{"formula": "solid Fe2(C4H14NSi2)4 (C4H14NSi2 has SMILES C[SiH](C)[N-][SiH](C)C)", "case": "molecular crystal, SG P-1, 1 f.u./primitive cell", "xc": "r2SCAN-D4//rev-vdW-DF2", "remark": "the same calculation in rev-vdW-DF2 missed its lab check on differences between like compounds; melting and decomposition are ignored; this method overstates metal-organics' vapor pressures, on average over tenfold; the crystal's bond lengths may be wrong, to judge by measurements", "log₁₀[p_vap(25 °C)/Pa]": -5.5, "log₁₀[p_vap(150 °C)/Pa]": 1.9, "log₁₀[p_vap(200 °C)/Pa]": 3.8, "log₁₀[p_vap(250 °C)/Pa]": 5.3, "sublimation point at 1 Torr [K]": 428}
{"formula": "solid C8H20Sb2 (SMILES C[CH2][Sb]([CH2]C)[Sb]([CH2]C)[CH2]C)", "case": "molecular solid, space group: P21/c, formula units per primitive cell: 4", "xc": "r2SCAN+rVV10//rev-vdW-DF2", "remark": "the same calculation in rev-vdW-DF2 missed its lab check on differences between like compounds; melting and decomposition are ignored; the crystal's bond lengths may be wrong, to judge by measurements; the crystal's vibrations may need more k-points; the crystal's structure is less sure, from a coarse mesh", "log₁₀[p_vap(25 °C)/Pa]": -3.1, "log₁₀[p_vap(100 °C)/Pa]": 0.8, "log₁₀[p_vap(150 °C)/Pa]": 2.6, "log₁₀[p_vap(200 °C)/Pa]": 4.0, "sublimation point at 1 Torr [K]": 410}
{"formula": "solid Ga2(C5H4N)2(Me)4 (C5H4N has SMILES [c-]1ccccn1)", "case": "disordered molecular crystal modeled as ordered, space group C2/c, 4 formula units in the primitive cell", "xc": "PBE0-D4//rev-vdW-DF2", "remark": "the same calculation in rev-vdW-DF2 missed its lab check on differences between like compounds; melting and decomposition are ignored; this method overstates metal-organics' vapor pressures, on average over tenfold", "log₁₀[p_vap(25 °C)/Pa]": -4.5, "log₁₀[p_vap(100 °C)/Pa]": -0.2, "log₁₀[p_vap(150 °C)/Pa]": 1.7, "log₁₀[p_vap(200 °C)/Pa]": 3.3, "sublimation point at 1 Torr [K]": 435}
{"formula": "solid Pd(C9H5F5NO)2 (C9H5F5NO has SMILES [O-]C(=Cc1ccccn1)C(F)(F)C(F)(F)F)", "case": "molecular solid, space group: P21/c, formula units per primitive cell: 2", "xc": "r2SCAN-D4//rev-vdW-DF2", "remark": "the same calculation in rev-vdW-DF2 missed its lab check on differences between like compounds; melting and decomposition are ignored; this method overstates metal-organics' vapor pressures, on average over tenfold", "log₁₀[p_vap(25 °C)/Pa]": -7.4, "log₁₀[p_vap(150 °C)/Pa]": 0.4, "log₁₀[p_vap(200 °C)/Pa]": 2.3, "log₁₀[p_vap(250 °C)/Pa]": 3.8, "sublimation point at 1 Torr [K]": 469}
{"formula": "solid Re(C6H5O)(CO)3 (C6H5O has SMILES [O-]C=C1C=CC=C1)", "case": "molecular solid, space group: P21/c, formula units per primitive cell: 4", "xc": "r2SCAN-D4//rev-vdW-DF2", "remark": "the same calculation in rev-vdW-DF2 missed its lab check on differences between like compounds; melting and decomposition are ignored; this method overstates metal-organics' vapor pressures, on average over tenfold", "log₁₀[p_vap(25 °C)/Pa]": -0.8, "log₁₀[p_vap(50 °C)/Pa]": 0.5, "log₁₀[p_vap(100 °C)/Pa]": 2.6, "log₁₀[p_vap(150 °C)/Pa]": 4.2, "sublimation point at 1 Torr [K]": 360}
{"formula": "solid Ho(O2CtBu)3", "case": "chain structure, space group P63/m, an ordered model of a disordered crystal", "xc": "rev-vdW-DF2", "remark": "this method missed its lab check on differences between like compounds; melting and decomposition are ignored; this method overstates metal-organics' vapor pressures, on average over tenfold; the volume may be wrong, to judge by measurements; a very soft mode may overstate the entropy and pressure; this functional's sublimation energies depend on the pseudopotentials", "log₁₀[p_vap(25 °C)/Pa]": -23.1, "log₁₀[p_vap(375 °C)/Pa]": 0.5, "log₁₀[p_vap(425 °C)/Pa]": 1.9, "log₁₀[p_vap(475 °C)/Pa]": 3.2, "sublimation point at 1 Torr [K]": 705}
{"formula": "solid Fe(C10H12O)(CO)3 (C10H12O has SMILES CC(=O)C=CC1=CCCC=C1)", "case": "molecular crystal, space group P21/c, 4 formula units per primitive cell", "xc": "r2SCAN-D4//rev-vdW-DF2", "remark": "the same calculation in rev-vdW-DF2 missed its lab check on differences between like compounds; melting and decomposition are ignored; this method overstates metal-organics' vapor pressures, on average over tenfold", "log₁₀[p_vap(25 °C)/Pa]": -1.1, "log₁₀[p_vap(75 °C)/Pa]": 1.5, "log₁₀[p_vap(125 °C)/Pa]": 3.5, "log₁₀[p_vap(175 °C)/Pa]": 5.0, "sublimation point at 1 Torr [K]": 363}
{"formula": "solid Cr(C10H9)2 (C10H9 has SMILES Cc1cc2cccc[c-]2c1)", "case": "molecular solid, space group: P21/c, formula units per primitive cell: 2", "xc": "PBE0-D4//rev-vdW-DF2", "remark": "the same calculation in rev-vdW-DF2 missed its lab check on differences between like compounds; melting and decomposition are ignored; this method overstates metal-organics' vapor pressures, on average over tenfold", "log₁₀[p_vap(25 °C)/Pa]": -2.4, "log₁₀[p_vap(100 °C)/Pa]": 1.5, "log₁₀[p_vap(150 °C)/Pa]": 3.3, "log₁₀[p_vap(200 °C)/Pa]": 4.7, "sublimation point at 1 Torr [K]": 390}